DFT results

[r2SCAN] HfTi2O6 (space group C2/m, No. 12): formation enthalpy = -3.4 eV per atom
[r2SCAN] Fe3Ni24Si5 (space group Pm-3m, No. 221): formation enthalpy = -0.3 eV per atom
[r2SCAN] Cu3GeO5 (space group Pmma): formation enthalpy = -1.0 eV per atom
[r²SCAN+U] BaPbGa2O5 (space group Imma, No. 74), spin-paired calculation: formation enthalpy = -2.2 eV per atom
[r2SCAN] Fe2Ga2Ge3 (space group I4/mmm, No. 139): formation enthalpy = 0.3 eV per atom
[LAK] CsK2P (space group Fm-3m): formation enthalpy = -0.3 eV per atom
[r2SCAN] TiCr2In (space group P42/mmc): formation enthalpy = 0.1 eV per atom
[r2SCAN] Cu2AgIn3 (space group Cm, No. 8): formation enthalpy = 0.0 eV per atom
[r²SCAN+U] SrLa2GeO6 (space group Cmcm, No. 63), spin-paired calculation: formation enthalpy = -3.0 eV per atom
[r2SCAN] Li3BaHoO4 (space group P21/m): formation enthalpy = -2.7 eV per atom
[r2SCAN] LAO (space group P63/mmc, No. 194): formation enthalpy = -3.3 eV per atom; vs expt.: La2Al2O6 (R-3c): formation enthalpy = -3588 kJ/mol (298 K)
[r²SCAN+rVV10] AgCuPtS2 (space group I4/mmm, No. 139): formation enthalpy = -0.1 eV per atom
[r2SCAN] Ti6Cr6SnGe5 (space group P21/m, No. 11): formation enthalpy = -0.4 eV per atom
[r2SCAN] Sc2Be6C4O (space group R-3m, No. 166): formation enthalpy = -0.9 eV per atom
[r²SCAN+rVV10] BiSb2Se5 (space group Pnnm): formation enthalpy = -0.3 eV per atom
[r2SCAN] Ti2MoMn2AlC4 (space group P-6m2): formation enthalpy = -0.5 eV per atom
[r2SCAN] SrYPd2Bi3 (space group Cmcm, No. 63): formation enthalpy = -0.7 eV per atom
[r²SCAN+rVV10] NiScAlS4 (space group Imma, No. 74): formation enthalpy = -1.3 eV per atom
[r²SCAN+rVV10] Pb3Yb2SnTe6 (space group P3m1, No. 156): formation enthalpy = -0.9 eV per atom
[r²SCAN+rVV10] CsYSn4S10 (space group P-1, No. 2): formation enthalpy = -0.9 eV per atom
[r2SCAN] Ca3ZrO5 (space group Pmc21): formation enthalpy = -3.4 eV per atom
[r²SCAN+rVV10] Sc2OsCd (space group P4/mmm, No. 123): formation enthalpy = -0.5 eV per atom
[r2SCAN] Ca2CoFe2N3 (space group C2/c, No. 15): formation enthalpy = -0.6 eV per atom
[r²SCAN+rVV10] LiTl2CuSiTe4 (space group Cm, No. 8): formation enthalpy = -0.4 eV per atom
[r2SCAN] Sr4ScV3O12 (space group Im-3m): formation enthalpy = -3.1 eV per atom
[r²SCAN+rVV10] Zr2AlSb2 (space group P-4c2, No. 116): formation enthalpy = -0.1 eV per atom
[r²SCAN+U] CuZn2MnInO5 (space group R3m, No. 160): formation enthalpy = -1.6 eV per atom
[r2SCAN] NiTi2NbN5 (space group Cm, No. 8): formation enthalpy = -1.1 eV per atom
[r2SCAN] Y2CoVN4 (space group P21/m, No. 11): formation enthalpy = -1.2 eV per atom
[r²SCAN+U] Hf2TiO5 (space group P-1, No. 2): formation enthalpy = -3.5 eV per atom
[r2SCAN] ScNiP (space group P-6m2, No. 187): formation enthalpy = -1.3 eV per atom
[r²SCAN+U] GaTiO3 (space group P21/c, No. 14): formation enthalpy = -2.7 eV per atom